| Compound | Symmetry | Theory | Result | experiment |
|---|---|---|---|---|
| intermetallic MnAu4Zn7 | P-1 | DFT (r2SCAN) | maximum integrated spin magnetization within an atomic sphere 3.88 μ_B | - |
| C17H15BrO3 | P-1 | r2SCAN+rVV10 | C–H nearest-neighbor distance 1.08 Å; C–O nearest-neighbor distance 1.24 Å; NN C–C separation 1.36 Å; C–Br nearest-neighbor distance 1.90 Å | - |
| intermetallic BaLa2Ni4Ga2 | C2/m | DFT (r2SCAN) | average volume per atom 20.5 Å^3/atom | - |
| La8Ge3AsTe4 | R-3m | r2SCAN+rVV10 | germanium electric field gradient (V_zz) 1.25 ×10²¹ V/m²; EFG asymmetry parameter η at the Ge site 0.26; modulus of the germanium nuclear quadrupole coupling e²Qq/h 5.94 MHz; highest nuclear quadrupole resonance frequency of germanium 0.985 MHz; arsenic electric field gradient (V_zz) 1.44 ×10²¹ V/m²; EFG asymmetry parameter η at the As site 0.00 | - |
| intermetallic Sc3ZrPt12 | P4/mmm | DFT (r2SCAN) | average atomic basin volume of scandium from Bader analysis 9.1 Å3; average atomic basin volume of zirconium from Bader analysis 11.3 Å3; average atomic basin volume of platinum from Bader analysis 17.9 Å3 | - |
| intermetallic Ta6MnIn | Pm-3 | DFT (r2SCAN) | DOS at E_F with SOC 0.64 per eV per atom | - |
| FeUCl6 (iron uranium chloride) | C2/m | r2SCAN+U+rVV10 | on-site magnetic moment m_Fe 3.61 μ_B; on-site magnetic moment m_U -1.86 μ_B | - |
| Rb3Tl2InCl6 | C2/m | hybrid DFT (HSE06) | calculated smallest direct band-gap energy E_g,dir 3.88 eV; calculated band gap with SOC 3.65 eV; calculated min. direct gap (incl. SOC) 3.76 eV | - |
| Sc2Fe3Si | P63/mmc | DFT (r2SCAN) | scandium electric field gradient (V_zz) -0.94 ×10²¹ V/m²; EFG asymmetry parameter η at the Sc site 0.00; modulus of the scandium nuclear quadrupole coupling e²Qq/h 4.99 MHz; highest nuclear quadrupole resonance frequency of scandium 1.07 MHz; iron electric field gradient (V_zz) -6.17 ×10²¹ V/m²; EFG asymmetry parameter η at the Fe site 0.04 | - |
| Zn3Ga2(SeO3)6 | P21/c | DFT (r2SCAN) | r²SCAN energy gap without spin-orbit interaction 4.56 eV | - |
| HfTiAs2 | R3m | DFT (r2SCAN) | intraband plasma frequency 1.38 eV; root-mean-square Fermi velocity 2.49 ×10⁵ m/s; electrical resistivity times electron MFP 68.3 ×10⁻¹⁶ Ω m²; ω_p,min 0.96 eV; highest plasma frequency ω_p in any direction 1.54 eV; ρλ product along the best axis 54.9 ×10⁻¹⁶ Ω m² | - |
| HfPtAu2 | Pmmn | DFT (r2SCAN) | NN Au–Au separation 2.79 Å; Hf–Pt nearest-neighbor distance 2.79 Å | - |
| MnO2 (manganese oxide) | P6_3mc | r2SCAN+U+rVV10 | formation energy from the elements -1.78 eV/atom | MnO2 (pyrolusite, β, P42/mnm): formation enthalpy -520.03 kJ/mol, or -1.7966 eV/atom |
| Ti3Ni | Cmcm | DFT (r2SCAN) | average Bader charge of Ti 0.72 e; average Bader charge of Ni -2.09 e | - |
| Rh3PdSi2 (rhodium palladium silicide) | Pmc2_1 | DFT (r2SCAN) | Fermi-level DOS projected onto Rh 4d orbitals (per eV per Rh atom) 0.76; Fermi-level DOS projected onto Pd 4d orbitals (per eV per Pd atom) 0.34; Fermi-level DOS projected onto Si 3p orbitals (per eV per Si atom) 0.24 | - |
| CHCuN7 | P212121 | r2SCAN+rVV10 | hole effective mass along [001] 4.1 m0; hole effective mass along b 4.3 m0; hole effective mass along a 14 m0 | - |
| WMo3Se2S6 | P-6m2 | r2SCAN+rVV10 | calculated direct-gap volume deformation potential a_V -2.07 eV; hydrostatic bulk modulus 40.3 GPa | - |
| intermetallic Ag2ZnGa | Imm2 | DFT (r2SCAN) | Ag–Ga nearest-neighbor distance 2.75 Å; Ag–Zn nearest-neighbor distance 2.75 Å | - |
| MgPtSi (magnesium platinum silicide) | Pnma | DFT (r2SCAN) | CIE 1976 lightness 80; CIELAB a* 1; CIE b* 17; CIELAB chroma C* 17 | - |
| Tl2BeSnSe4 (thallium beryllium tin selenide) | I-4 | r2SCAN+rVV10 | Be–Se nearest-neighbor distance 2.24 Å; Sn–Se nearest-neighbor distance 2.55 Å; Tl–Se nearest-neighbor distance 3.22 Å | - |
| CuAl2S4 (copper aluminum sulfide) | Fd-3m | hybrid DFT (HSE06) | largest absolute integrated magnetization in any Cu atomic sphere 0.22 μ_B | - |
| intermetallic Mo2CrPd8 | C2/m | DFT (r2SCAN) | intraband plasma frequency 2.35 eV; root-mean-square Fermi velocity 2.04 ×10⁵ m/s; electrical resistivity times electron MFP 20.0 ×10⁻¹⁶ Ω m²; ω_p,min 2.24 eV; highest plasma frequency ω_p in any direction 2.43 eV; ρλ product along the best axis 19.2 ×10⁻¹⁶ Ω m² | - |
| intermetallic LaIr3Ga4 | P4/mmm | DFT (r2SCAN) | formation energy from the elements -0.61 eV/atom | - |
| intermetallic Ba2Mg3Au2 | C2/m | DFT (r2SCAN) | elastic stiffness C44 24.5 GPa; elastic stiffness C55 12.8 GPa; elastic stiffness C66 19.6 GPa; elastic stiffness C15 0.9 GPa; elastic stiffness C25 -0.7 GPa; elastic stiffness C35 0.0 GPa | - |
| Tl3YPu2Te6 (thallium yttrium plutonium telluride) | C2/m | r2SCAN+rVV10 | average electron effective mass 12.00 m0 | - |
| intermetallic Sc2Co3Pd | P6_3/mmc | DFT (r2SCAN) | total magnetic moment per atom 0.55 μB/atom | - |
| intermetallic Ta5NbRu4 | C2/m | DFT (r2SCAN) | average atomic basin volume of tantalum from Bader analysis 14.6 Å3; average atomic basin volume of niobium from Bader analysis 13.8 Å3; average atomic basin volume of ruthenium from Bader analysis 18.5 Å3 | - |
| C15 CsBi2 | - | r2SCAN+rVV10 | small-sphere absorption in water over the 400–700 nm range 62 μm²/μm³; small-sphere absorption in water over the 700–1350 nm range 1.6 μm²/μm³ | - |
| L21 HoAu2In | - | DFT (r2SCAN) | DOS at E_F with SOC 0.37 per eV per atom | - |
| BaMn2O(PO4)2 | C2 | r2SCAN+U | average atomic basin volume of barium from Bader analysis 24.8 Å3; average atomic basin volume of manganese from Bader analysis 9.5 Å3; average atomic basin volume of phosphorus from Bader analysis 2.8 Å3; average atomic basin volume of oxygen from Bader analysis 15.2 Å3 | - |
| LaAg(SO4)2 | P-1 | DFT (r2SCAN) | S–O nearest-neighbor distance 1.47 Å; Ag–O nearest-neighbor distance 2.48 Å; La–O nearest-neighbor distance 2.53 Å | - |
| intermetallic Mo2NiPt | Pmmn | DFT (r2SCAN) | ρ × λ (worst axis) 16.9 ×10⁻¹⁶ Ω m² | - |